Simulation summary

compound & symmetry & method & theoretical band gap [eV] \\
\hline
Li3NbTe4 & P-43m & r²SCAN & 1.70 \\
Lu2 Na1 O6 Ta1 & #146 & HSE & 5.66 \\